First-principles data

Formula  Space group  Theory  Result
Tl₄S₃  Pnma, No. 62  DFT-r2SCAN  total magnetic moment per atom 0.00 μB/atom
BaPb₂As₂  R3̄m, No. 166  DFT-HSE06  band gap Eg of an isolated single layer at the HSE06 level 1.03 eV